| Crystal | Case | Method | Remark | Core-level Ta 4f7/2 binding-energy shift (relative to the substrate's own line) [eV] |
|---|---|---|---|---|
| clean, distorted cubic TaN(100) surface | surface Ta atom (bonded to 5 N, and to Cl of the adsorbate; 0.6 Å below the adsorbate-free surface's top heavy atom; one of 3 alike) beside intact adsorbed SiHCl3, coverage 0.65 per nm² | RPBE ΔSCF on r²SCAN+rVV10 geometries | its lab check passed, but had no case like this; the thin slab distorts; the surface is metastable, as it has a lower form; partly dissociated, with a bond stretched by over 18%; the slab is probably too thin, so it may be 0.4 eV off; at best metastable, as a reacted form is lower | -0.06 |